Computed values

Nb substituting for U in Na4UO5 [I4/m] (1 in 4) was studied in HSE06, where its calculated widest gap near the Fermi level equals 3.191 eV, its calculated gap between filled and empty levels equals 0.869 eV, its net spin moment of the cell equals 1 μB and its largest spin moment on one atom equals 0.242 μB. The (110) surface of In2V2O7 [C2/m, monoclinic] (film thickness 15.4 Å) was studied in HSE06 (remark: doubtful: the cells may be in different spin or electronic states, so their differences needn't come from the stated change), where its ionization energy equals 6.0 eV. Within LDA, the (010) surface of Cs2PdS2 [Immm, orthorhombic] (film thickness 7.4 Å) is found to have an ionization energy of 3.5 eV. Within r2SCAN-L, a N_C center (site 3 of 8) in Ta3Si5C8 [P3m1, trigonal] (x_N = 12.5%) is found to have a density of states within about 0.4 eV of the Fermi level of 0.318 states/eV per atom. Within r2SCAN, the (010) surface of Pb3SSe2 [C2/c] (6.4 Å film) is found to have a work function of 4.3 eV. The (100) surface of Sc5Al3 [I4/mmm, tetragonal] (film thickness 4.3 Å) was studied in PET-OMat-S (machine-learned potential), where its surface energy equals 1.0 J/m2. Within PBEsol, a Zr_Mn center in manganese monoboride [Cmcm, orthorhombic] (1 of 12 replaced) is found to have a substitution energy of 1.1 eV. Within LDA, the (010) surface of CoCuInBi [Pmc21, orthorhombic] (film thickness 16.4 Å) is found to have a work function of 4.5 eV.